Computed values

According to r²SCAN, Mg migration in bulk Rh (remark: this method missed its lab check) has an activation energy including any defect formation of 3.59 eV.
At the RPBE level, oxygen diffusion along the Σ11 (113)[1$\bar{1}$0] symmetric tilt grain boundary in face-centered cubic iridium (remark: the same calculation in r2SCAN missed its lab check) shows an activation energy including any defect formation (along [1-10]) of 1.78 eV, an activation energy including any defect formation (along [33-2]) of 2.34 eV, an activation energy in the easiest direction minus the bulk's of -0.85 eV and an activation energy in the easiest direction minus the bulk's, plus the segregation energy of -1.49 eV.